Computed values

In4Ga2Bi3 [P-1] by r2SCAN+rVV10 => average Bader volume of In 25.9 Å^3, average Bader volume of Ga 21.5 Å^3, average Bader volume of Bi 32.0 Å^3
Ni14CuAl [Amm2] by r2SCAN meta-GGA => volume magnetization μ0M 0.59 T, spin polarisation at the Fermi level -65 %
MgCm2VO6 [C2/m] by r2SCAN+U => absolute local spin moment on curium including SOC 6.23 μ_B, V spin moment magnitude (with SOC) 0.78 μ_B, total spin mag. moment incl. SO coupling 1.00 μB per formula unit
C16H18CuO10 [P-1] by r2SCAN+rVV10 => shortest H–O distance 0.99 Å, shortest H–C distance 1.08 Å, shortest C–O distance 1.23 Å, nearest-neighbour spacing d(C–C) 1.38 Å, shortest Cu–O distance 1.94 Å
C11H13N2O2PS [P-1] by r2SCAN meta-GGA => Eg (r2SCAN, no SOC) 3.24 eV
SmPdSi [Pnma] by r2SCAN meta-GGA => formation energy from the elements -0.98 eV/atom
CrTeS [P3m1] by r2SCAN+rVV10 => CIELAB lightness 70, a* (CIELAB colour) 0.00, colour coordinate b* 3, C* 3
LaCmO2Cl2 [P4mm] by r2SCAN meta-GGA => formation energy from the elements -3.38 eV/atom
RbCePdTe3 [P21/m] by r2SCAN+rVV10 => formation energy from the elements -1.11 eV/atom
TiV2Se4 [Fdd2] by r2SCAN meta-GGA => number of 3d electrons per titanium atom in filled states 2.7, occupied Ti 3d band center relative to the valence band maximum -2.84 eV, number of 3d electrons per vanadium atom in filled states 3.8, occupied V 3d band center relative to the valence band maximum -1.45 eV, number of 4p electrons per selenium atom in filled states 4.7, occupied Se 4p band center relative to the valence band maximum -3.50 eV
Ti2AuZn [Pmmm] by r2SCAN meta-GGA => average titanium spin moment with its induced spin polarisation included 0.99 μ_B
Ca6IrSb2 [P-62m], 193Ir Mössbauer spectrum by r2SCAN+rVV10 => Ir Mössbauer shift δ (w.r.t. Ir metal) 1.55 mm/s
KNa2BiBr6 [R3] by r2SCAN shifted to the HSE06 gap + SOC => long-wavelength index of refraction 1.94, high-frequency relative permittivity 3.75, optical constant n at 589 nm 2.05, Δn (long-wavelength limit) 0.005, birefringence at 589 nm 0.008, constringence 9.8
Ag6InO8Cl [Fm-3m] by r2SCAN meta-GGA => imaginary part of the interband dielectric function at 3 eV 5.1, imaginary part of the interband dielectric function at 5 eV 3.2
NaLi5F6 [C2/m] by r2SCAN + SOC => valence-band spin-splitting energy 0.00 meV, k-linear spin-splitting coefficient of the valence band 0.00 eV Å, CB spin splitting 0.00 meV, conduction-band spin-splitting coefficient α 0.00 eV Å
CsK2Cu3As2 [R-3m] by r2SCAN+rVV10 => modulus of the potassium nuclear quadrupole coupling e²Qq/h 1.82 MHz, highest zero-field quadrupole resonance frequency of the K nuclei 0.910 MHz, EFG tensor eigenvalue Vzz for Cu -8.76 ×10²¹ V/m², asymmetry parameter of the electric field gradient at Cu 0.04, modulus of the copper nuclear quadrupole coupling e²Qq/h 46.6 MHz, highest zero-field quadrupole resonance frequency of the Cu nuclei 23.3 MHz
Pb2OsO6 [P21/c] by r2SCAN meta-GGA => solar-weighted absorptance of an optically thick sample 58 %, T_lum (film thickness 10 nm) 58 %, width of the hyperbolic frequency range 0.00 eV, avg. Im ε_inter for λ from 800 to 2500 nm 22
Ca2Mn2C2N [C2/m] by r2SCAN meta-GGA => EFG tensor eigenvalue Vzz for Ca -2.97 ×10²¹ V/m², asymmetry parameter of the electric field gradient at Ca 0.44, modulus of the calcium nuclear quadrupole coupling e²Qq/h 2.93 MHz, highest zero-field quadrupole resonance frequency of the Ca nuclei 0.615 MHz, EFG tensor eigenvalue Vzz for Mn 3.36 ×10²¹ V/m², asymmetry parameter of the electric field gradient at Mn 0.18
Ba2ThS6 [P42/nmc] by r2SCAN+rVV10 => effective mass of conduction electrons within the a–b plane 0.34 m_e
Sr5IrAg [C2/c] by r2SCAN meta-GGA => g(EF) 0.56 per eV per atom
YHI2 [R3m] by HSE06 hybrid DFT => computed minimum direct band gap 3.92 eV, computed energy gap including spin-orbit interaction 3.44 eV, computed minimum vertical band gap in the presence of SOC 3.75 eV
AgCoF3 [R-3c] by r2SCAN+U shifted to the HSE06 gap => direct absorption onset at α = 1 μm⁻¹ 4.07 eV, computed absorption onset relative to the band gap 1.04 eV, direct absorption onset at α = 10 μm⁻¹ 5.49 eV, direct absorption coefficient at 589 nm 0.00 per μm, ideal PCE at 0.5 μm absorber thickness (direct transitions only) 0.2 %
Sc4Co2CuZn [R-3m] by r2SCAN meta-GGA => number of 3d electrons per zinc atom in filled states 9.9, centre of gravity of the occupied Zn 3d states with respect to the Fermi energy -7.27 eV
KAgScCl6 [C2] by HSE06 hybrid DFT => computed energy band gap 1.54 eV